Ag3AlCo2Cu2 [P4mm] by r2SCAN (remark: doubtful: the cell and its end members may not have kept one structure) → alloy formation enthalpy from the Pmm2 parent compounds Co2Cu5Al and Co2Ag5Al 61.33 meV per atom
HfS5Se3Sn3 [Pm], 2D form, 1-layer slab by optB88-vdW → ionization energy 6.29 eV
chalcopyrite As2SiZn by PBE0 → computed band-gap energy 2.45 eV; vs measured: band gap = 1.74 eV (chalcopyrite, 298 K, pseudodirect)
AuCo2Sc4 [R-3m] by PET-OMat-S (machine-learned potential) → atomic volume 18.3 Å³ per atom
MoTa5W4(101) slab [P4/mmm], 12.6 Å slab by PBEsol → surface energy 3.70 J m⁻²
Ag3Al2O6Sc [C2/m] by BEEF-vdW → CBM effective mass 0.48 m_e
Nb3Au [Pm-3n], Sb substituting for Nb, 4.17% Sb by r²SCAN+SOC → density of states N(E) averaged over approximately E_F ± 0.4 eV 1.024 states/eV per atom
PtSe2 [R-3m], 2D form, 2-layer by r²SCAN+rVV10 → mean nearest-neighbour (NN) spacing 2.507 angstrom, vertical height h between the lowest and highest atoms 8.444 angstrom, mean interlayer d-spacing 5.793 angstrom
Cu3MgZn2(10-10) slab [P63/mmc], 3.6 Å slab by HSE06 (remark: doubtful) → vacuum work function 4.02 eV
Ca2SnTe3 [Immm] by PET-OMat-S (machine-learned potential) → isotropic shear modulus μ (Hill approximation) 22.08 GPa, Young's modulus (Voigt–Reuss–Hill average) 55.44 GPa, ν_H 0.255, longitudinal acoustic velocity (polycrystalline average) 3.716 km s⁻¹, v_t (polycrystal) 2.130 km s⁻¹, θ_D from elastic constants 219.5 K
H5NiSr2 [I4mm], neutral H vacancy (site 2 of 2), 32-atom supercell, referenced to the pure elements by r2SCAN (remark: doubtful: the cells may be in different spin or electronic states, so their differences needn't come from the stated change) → E_f 0.28 eV
TiCrMnAl [F-43m] by optB86b-vdW+SOC → density of states N(E) averaged over approximately E_F ± 0.2 eV 1.066 states/eV per atom, maximum local spin moment 2.232 μB, maximum absolute local orbital moment 0.022 μB
C2N2NbTa3 [P3m1], neutral N vacancy (next to 1 Nb and 3 Ta), 32-atom supercell, referenced to the pure elements by mBEEF (remark: doubtful: it includes the strain energy of another functional's geometry) → E_f 1.98 eV
SSeTe2Zn4 [R3m], substitutional Hg impurity at the Zn site (next to 3 S and 1 Te), 1-in-16 replacement by optPBE-vdW → ΔE_sub 1.00 eV
Mn2O8Ti3 [C2/m] by MACE-MPA-0 (machine-learned potential) (remark: not the ground state) → isotropic shear modulus μ (Hill approximation) 44.91 GPa, Young's modulus (Voigt–Reuss–Hill average) 122.5 GPa, maximum zone-centre vibrational frequency of the computational cell 633.9 cm^-1, ν_H 0.363, longitudinal acoustic velocity (polycrystalline average) 7.102 km s⁻¹, v_t (polycrystal) 3.290 km s⁻¹
Au4CuGa2 [Pbam], neutral Ga antisite on the Cu site, simulation box of 28 atoms by HSE06 → density of states N(E) averaged over approximately E_F ± 0.4 eV 0.232 states/eV per atom